First-principles data

- Na2NiAlF7 weberite: r2SCAN+U crystal density 3.40 g/cm3, energy relative to the most stable decomposition products 4 meV/atom
- tetragonal SrAuCl [P4/nmm]: r2SCAN+rVV10 crystal density 6.45 g/cm3, cohesive energy (E_coh) 3.92 eV atom⁻¹
- tetragonal Sc2Pt3Zn [P4/nmm]: r2SCAN crystal density 12.47 g/cm3, energy relative to the most stable decomposition products 36 meV/atom, cohesive energy (E_coh) 5.53 eV atom⁻¹, D(E_F) 0.41 per eV per atom
- MnAu [P4/nmm]: r2SCAN crystal density 12.75 g/cm3, energy relative to the most stable decomposition products 40 meV/atom, cohesive energy (E_coh) 3.63 eV atom⁻¹, D(E_F) 0.35 per eV per atom
- Sc3SnB4 [Pmmm]: PBE crystal density 4.81 g/cm3, energy relative to the most stable decomposition products 126 meV/atom, cohesive energy (E_coh) 5.73 eV atom⁻¹, D(E_F) 0.36 per eV per atom
- tetragonal Pb3Eu2Te5 [I4/mmm]: r2SCAN+rVV10 crystal density 7.53 g/cm3, energy relative to the most stable decomposition products 9 meV/atom, cohesive energy (E_coh) 3.74 eV atom⁻¹, D(E_F) 0.05 per eV per atom
- trigonal CaMgZnAs2 [P3m1]: r2SCAN crystal density 4.23 g/cm3, energy relative to the most stable decomposition products -2 meV/atom, cohesive energy (E_coh) 3.18 eV atom⁻¹
- tetragonal LiRuSi [P4/nmm]: r2SCAN crystal density 4.44 g/cm3, cohesive energy (E_coh) 4.58 eV atom⁻¹, D(E_F) 0.39 per eV per atom
- SrThTe2 [P63/mmc]: HSEsol crystal density 7.37 g/cm3, energy relative to the most stable decomposition products 99 meV/atom
- trigonal CsNa2Bi3F12 [P3]: PBE crystal density 5.98 g/cm3, energy relative to the most stable decomposition products 39 meV/atom, cohesive energy (E_coh) 3.88 eV atom⁻¹
- YAcNi2O5 [P4/mmm]: r2SCAN+U+rVV10 crystal density 7.87 g/cm3, energy relative to the most stable decomposition products 91 meV/atom
- hexagonal Mg5Be2B12 [P6/mmm]: PBE crystal density 2.50 g/cm3, cohesive energy (E_coh) 4.81 eV atom⁻¹, D(E_F) 0.23 per eV per atom